Computed values

At the rev-vdW-DF2 level, the reaction 2 Ni(CH2CHCH2)Cp(g) + SiHCl3(g) + 3 H2(g) → Ni2Si(s) + 2 CpH(g) + 2 CH3CHCH2(g) + 3 HCl(g) (remark: this method missed its lab check, putting depositions too far uphill) shows a reaction energy from total electronic energies of -1.36 eV, a Gibbs free energy of reaction at 200 °C and 1 bar partial pressure of each gas of -2.12 eV, a Gibbs free energy of reaction at 300 °C and 1 bar partial pressure of each gas of -2.34 eV and a Gibbs free energy of reaction at 400 °C and 1 bar partial pressure of each gas of -2.55 eV.
At the LAK ΔSCF on r2SCAN geometries level, an In atom (with a share of the trapped electrons; neighbours O at 2.16, 2.19, 2.22 and 2.28 Å; nearest metal Zn at 2.77 Å; 1.89 Å from the defect) at an O vacancy (charge 0; the missing O was bonded to 2 In and 2 Zn; nearest metals Zn at 1.5 Å, In at 1.9 Å, In at 2.4 Å, Zn at 2.6 Å and Zn at 3.0 Å) in amorphous oxide of In and Zn in the atomic ratio 1:3 (remark: not checked against measurements; a learned potential made the glass; it may ionize in a larger cell; includes a lasting rearrangement of the glass) shows an In 3d core-level binding energy shift relative to the In average in the defect-free film of -0.55 eV.
According to ωB97M-V//r2SCAN+rVV10, the reaction Si-H* + SiMe3(NMe2) → Si-NMe2* + SiHMe3 (SiMe3(NMe2) = (dimethylamino)trimethylsilane) on silicon (100)-(2×1) surface in which every dimer carries one NH2 group and one hydrogen atom (NH2 always on the same side of the row) (1.18 nm² of surface per supercell) (remark: r2SCAN+rVV10 missed its lab check on barriers; a higher saddle may lie on the way; an unconfirmed saddle) has an activation barrier relative to the adsorbed state of 1.50 eV and an E_TS − E(separated reactants) of 0.88 eV.
At the transition-state theory on HSE06-D3(BJ)//r2SCAN+rVV10 level, the reaction O-H* + HfCp(NMe2)3 → O-Hf(C5H5)(NMe2)2* + HNMe2 (HfCp(NMe2)3 = (cyclopentadienyl)tris(dimethylamido)hafnium) at a full inhibitor layer of butyltrihydroxysilane (bound by Si(nBu)(OH)3 + H* → SiC4H11O2* + H2O; 2.8 per nm²), less one molecule per cell, on amorphous SiO2 with 4.1 OH per nm² (1.45 nm² cell, gas at 10 Pa) (remark: not checked against measurements; one patch of a glass that a learned potential made; the slab has a lower form; with estimated vibrations) shows a log10 of the net turnover frequency in s⁻¹ at 150 °C, neglecting competing reactions of 4.1, a log10 of the net turnover frequency in s⁻¹ at 250 °C, neglecting competing reactions of 3.5 and a log10 of the net turnover frequency in s⁻¹ at 350 °C, neglecting competing reactions of 2.2.
At the HISS level, palladium substituting for hafnium in monoclinic HfO2 (total magnetic moment 1 μB for q = +1 and 0 μB for q = 0) (remark: such values missed their lab check) shows a Franck–Condon energy E_FC in final charge state +1, from the ground-state geometry of initial charge state 0 of 1.17 eV, a mean number of phonons emitted (Huang–Rhys factor) on relaxing in charge state +1 from the charge 0 geometry of 39, an effective vibrational energy ħΩ of the charge +1 state along the +1/0 configuration coordinate of 25 meV, a Franck–Condon energy E_FC in final charge state 0, from the ground-state geometry of initial charge state +1 of 1.15 eV, a mean number of phonons emitted (Huang–Rhys factor) on relaxing in charge state 0 from the charge +1 geometry of 36 and an effective vibrational energy ħΩ of the charge 0 state along the +1/0 configuration coordinate of 27 meV.
At the rev-vdW-DF2 level, the reaction Co(CH2CHCH2)* → Co* + CH2CHCH2* on Si-terminated CoSi2(111) (remark: this method puts whole depositions too far uphill) shows a surface reaction energy ΔE, each adsorbate in its own cell of 0.55 eV.
At the PBE0-D3(BJ)//ωB97X-D3(BJ) level, the gas-phase ion-pair formation e⁻ + InCl2(NMe2) → InCl2⁻ + NMe2⁺ + e⁻ (remark: not checked against measurements; a ground state's spin is unsure; the ion is taken intact, though it has a lower isomer) shows a thermochemical threshold at 0 K of 7.67 eV.
According to r2SCAN+rVV10, SO2 adsorbed on bare Ge(100), with buckled dimers (p(2×2)) (coverage 0.78 per nm², intact) has a net atoms-in-molecules (Bader) charge on the adsorbate of -0.83 e and a change in vacuum level on adsorption of 0.28 eV.
According to RPBE ΔSCF on r2SCAN+rVV10 geometries, an O atom (bonded to S, and to Rh of the surface) of intact adsorbed SO2 on clean Rh(111) surface (θ = 1.01 nm⁻²) has an O 1s core-level binding energy relative to E_F (calibrated against one experimental peak) of 530.18 eV.
According to DD-PBE0, one added water molecule (whole or as two hydroxyls) in amorphous InGaZnO4 (cooled at 270 K/ps) (mean over sites beside voids) (remark: a learned potential made the glass; not checked against measurements, and a related check on crystals missed) has a total energy of the two-hydroxyl configuration minus that of the molecular configuration of -0.71 eV.
According to r2SCAN with HSE06 band edges, As on C's site in C (space group Fd-3m) (remark: may be too deep; the host's gap may be too narrow; only probably shallow; this method missed its lab check) has a trap level E_t − E_v (+1/0) of 5.03 eV and a trap depth E_c − E_t (+1/0) of 0.27 eV.
According to r2SCAN+rVV10, antipolar orthorhombic (Pbca) Hf0.5Zr0.5O2 doped with 6.25 cat.% Al, charge-compensated by oxygen vacancies on 1.56% of the O sites (epitaxial constraint: polar phase (111), biaxial strain +2%, orientation of lowest energy for this phase, 1 SQS, Hf15Zr15Al2O63) has an effective CN of Al of 4.8, a d_mean(Al), bond length of 1.905 Å, an effective CN of Hf of 6.8, a d_mean(Hf), bond length of 2.142 Å, an effective CN of Zr of 6.6 and a d_mean(Zr), bond length of 2.152 Å.
At the r2SCAN-D4/SMD//B3LYP-D4 level, the transformation of HF plus Si(SiH3)4 into SiF(SiH3)3 plus SiH4 under aqueous conditions (un-ionized molecules at 1 M in pure water, without explicit solvation) (remark: checked against only a few measurements; the continuum hydrates HF too weakly) shows a change in Gibbs energy on reaction at 25 °C of -71.6 kJ mol⁻¹.
According to one-shot HSE06 on r2SCAN+rVV10 orbitals and geometries, a freestanding GeO2 thin film with (001) surfaces and 3 cation layers derived from the orthorhombic α-PbO2-type structure (Pbcn) (clean slab, indexed to a 4.3 × 5.3 × 4.8 Å bulk cell) (remark: not checked against measurements; it may have no barrier to the lower form; only metastable; the k-mesh can miss a band edge) has an electron affinity from the bulk CBM, averaged over both surfaces of 4.83 eV.
At the r2SCAN+rVV10 level, one CO2 molecule in hydrogenated a-SiCN containing 21 atom % H (Si46N32C26H28 supercell) (lowest-energy interstitial site of one cell, centre 1.59 Å from the nearest pristine host atom, shortest contact with the host O···H 1.94 Å, static configuration) (remark: the glass is a bond-switching model; for the intact gas, which may also react with the glass) shows a highest harmonic vibrational wavenumber of the guest in the rigid glass of 2410 1/cm, a 2nd highest guest harmonic frequency in the frozen-host approximation of 1360 1/cm, a harmonic vibrational frequency of the guest's 3rd highest mode with the glass atoms frozen of 610 1/cm, a 4th highest harmonic vibrational wavenumber of the guest in the rigid glass of 560 1/cm, a 5th highest harmonic vibrational wavenumber of the guest in the rigid glass of 310 1/cm and a 6th highest harmonic vibrational wavenumber of the guest in the rigid glass of 160 1/cm.
According to B2GP-PLYP-D3(BJ)//ωB97X-D3(BJ), dissociative electron attachment to gas-phase InH2 yielding H⁻ and InH (remark: not checked against measurements) has a thermochemical threshold at 0 K of 0.80 eV.
According to RPBE//rev-vdW-DF2, TiCpCl adsorbed on N/Ti-terminated TiN(100) (remark: the same calculation in rev-vdW-DF2 missed its lab check) has a formation energy relative to Ti(s), CH4(g), HCl(g) and H2(g) of 4.20 eV.
According to r2SCAN + T-matrix and Boltzmann transport, Rh on Al's site in alpha-Al2O3 (space group R-3c) (neutral, 1e20 defects/cm³) (remark: this method missed its lab check) has a mean phonon-defect scattering rate τ⁻¹ at 2 THz from the force-constant perturbation V_K alone of 0.19 ns⁻¹, a mean phonon-defect scattering rate τ⁻¹ at 3 THz from the force-constant perturbation V_K alone of 1.0 ns⁻¹, a mean phonon-defect scattering rate τ⁻¹ at 4 THz from the force-constant perturbation V_K alone of 3.2 ns⁻¹, a mean phonon-defect scattering rate τ⁻¹ at 6 THz from the force-constant perturbation V_K alone of 16 ns⁻¹, a mean phonon-defect scattering rate τ⁻¹ at 8 THz from the force-constant perturbation V_K alone of 32 ns⁻¹ and a mean phonon-defect scattering rate τ⁻¹ at 12 THz from the force-constant perturbation V_K alone of 75 ns⁻¹.
At the r2SCAN + SOC level, SrPtSn (space group Pnma) (r2SCAN-optimized geometry with lattice parameters b < a < c) shows a Fermi velocity averaged over the Fermi surface of 5.18 ×10⁵ m/s.
According to r2SCAN+rVV10, polar orthorhombic (Pca21) ZrO2 with Gd on 6.25% of the cation sites and compensating vacancies on 1.56% of the O sites ((001) film at -2% biaxial strain, one quasi-random Zr30Gd2O63 cell, uniform polarization reversal through the tetragonal structure) (remark: this method missed its lab check; real films switch at far lower fields) has a forward intrinsic coercive field (maximum-slope estimate from the switching path) of 9.0 MV/cm and an intrinsic coercive field from the maximum slope of the switching path, backward of 7.2 MV/cm.
At the optB88-vdW//rev-vdW-DF2 level, NHNH(a) → 2 NH(a) over Ru(10-15) (remark: not checked against measurements) shows a surface reaction energy ΔE, each adsorbate in its own cell of -1.43 eV.
At the RPBE level, the Σ3 (110) twist grain boundary in CsCl-type RuAl (remark: not checked against measurements) shows an interfacial work of separation of 3.54 J m-2.
At the PBE0-D3(BJ)//ωB97X-D3(BJ) level, the dissociative attachment of a free electron to MgH(NH2) (gas phase, products Mg(NH2)⁻ and H) (remark: not checked against measurements) shows a thermochemical threshold at 0 K of 1.81 eV.
According to DD-RSH-CAM, lanthanum substituting for molybdenum in molybdenite (MoS2) (space group P63/mmc) (remark: the carriers may be the host's own; not converged with the cell's size; this method missed its lab check on levels) has a no-phonon line energy for electron trapping by the defect in charge state 0 of 1.14 eV, a d_FC (electron capture, initial charge state 0) of 0.02 eV, a photoluminescence peak energy for radiative recombination of a conduction-band electron with the defect in charge state 0 of 1.12 eV and an emission FWHM at 300 K for electron capture in charge state 0 of 0.07 eV.
At the LAK on r2SCAN geometries level, a Zn atom (bonded to 5 O at 1.95 to 2.18 Å) in amorphous Ga-Zn oxide (Ga:Zn = 5:1) (defect-free, quenched sample 1) (remark: such values missed their lab check; a learned potential made the glass) shows a zinc-67 quadrupolar coupling C_Q of 21.7 MHz.
According to r²SCAN, an O vacancy near the interface of monoclinic HfO2(001) on amorphous SiO2 (distance from interface 1 into m-HfO2: 0.7 Å, site bonded to 2 hafnium atoms) (remark: one site in one model; shallow levels aren't counted) has a thermodynamically stable charge state at E_F = E_VBM of monoclinic HfO2 of 2 e and a lowest-energy charge state with E_F at the CBM of monoclinic HfO2 of 0.00 e.
At the ωB97X-D3(BJ) level, gaseous Ge(OMe)2⁺ (doublet, rearranged, cation of: dimethoxogermanium) shows a q_Hirshfeld(Ge) of 0.70 e and a Hirshfeld ρ_s(Ge) of 0.03.
At the r2SCAN-D4//ωB97X-D3(BJ) level, the electron-induced loss of a singly charged chlorine cation from gas-phase MoOClBr leaving neutral MoOBr and 2 free electrons (remark: not checked against measurements) shows a thermochemical threshold at 0 K of 17.49 eV.
At the r2SCAN+rVV10 level, a free-standing α-Ga2O3(11-20) slab (corundum, R-3c) with 7 cation layers (clean slab, indexed to a 5.0 × 5.0 × 13.4 Å bulk cell) (remark: not checked against measurements) shows an average bond length in cation layer 1 from the surface (averaged over both surfaces) of 1.930 Å, an average bond length in cation layer 2 from the surface (averaged over both surfaces) of 1.967 Å, an average bond length in cation layer 3 from the surface (averaged over both surfaces) of 1.985 Å and an average bond length in cation layer 4 from the surface (averaged over both surfaces) of 1.983 Å.
According to GGA-PBEsol, wurtzite GaN with Y on 8.33% of the cation sites ((0001) film at 0% biaxial strain, one quasi-random Ga44Y4N48 cell) (remark: the same calculation in r2SCAN+rVV10 missed its lab check) has an optical dielectric constant normal to the c-axis of 6.08 and a high-frequency dielectric constant parallel to the c axis of 6.25.
According to rev-vdW-DF2 with spin-orbit coupling, a parallel bilayer of H-WTe2 on H-MoTe2 in AbA BcB stacking (sites lettered from the bottom, anions in capitals, strained to a common lattice) (remark: not checked against measurements) has a valence band edge E_v(K) relative to the vacuum above the top surface of -4.635 eV, a fraction of the VBM state localized on layer 1 from the bottom of 2 %, a fraction of the VBM state localized on layer 2 from the bottom of 98 %, a conduction band minimum at K relative to the top vacuum level of -3.971 eV, a layer-projected weight of the conduction band minimum (CBM) on layer 1 from the bottom of 100 % and a layer-projected weight of the conduction band minimum (CBM) on layer 2 from the bottom of 0.00 %.
According to HSE, interstitial fluorine paired with nitrogen substituting for carbon in 4H-SiC (space group P63mc) (4H polytype, charge +1, spin 1/2, on the quasi-cubic site of C, about Cs symmetry, nucleus: Si with 4 C at 1.87 to 1.91 Å, 2.44 Å from the atom with the most spin) (remark: this charge is never the stable one) has a N↑ − N↓ in the atom's Voronoi cell of 0.000 electrons, a l = 0 projected spin population in the atom's PAW sphere of 0.002 electrons, a local p-channel spin population (PAW-sphere projection) of -0.004 electrons and an integrated d spin density inside the atomic PAW sphere of 0.002 electrons.